First-principles data

La₂Ni₄AuSb₃ (P-4m2), Sbᵢ⁰, 30-atom supercell, elemental reference states by vdW-DF2 (remark: doubtful: it includes the strain energy of another functional's geometry) -> defect formation enthalpy ΔHf 4.80 eV
Al₂PAs (Pca2₁), V(Al)⁰ (next to 3 As and 1 P), 32-atom supercell, elemental reference states by r²SCAN -> defect formation enthalpy ΔHf 3.56 eV
Ga₃Al₄N₇ (C2/m), V(Ga)⁰ (site 2 of 2), 42-atom supercell, elemental reference states by r²SCAN -> defect formation enthalpy ΔHf 5.16 eV
La₂RhBi₄ (P-4m2), Laᵢ⁰, 28-atom supercell, elemental reference states by r2SCAN+D3(BJ) -> defect formation enthalpy ΔHf -0.59 eV